Calculated properties

a Si dangling bond (backed by three Si) near the interface of SiO2 on Si(001), 0.7 Å into the Si from interface 2, total charge +1, reaction: Si-H → bare Si + H on a nearby anion
functional: HISS + transition-state theory with a kT/h prefactor
remark: one path at one site in one model; the same calculation in HSE06 missed its lab check
log10 k_−1 (k_−1 in s⁻¹, reverse step, ZPE-corrected) at 125 °C: 7.7
log10 k_−1 (k_−1 in s⁻¹, reverse step, ZPE-corrected) at 400 °C: 10.0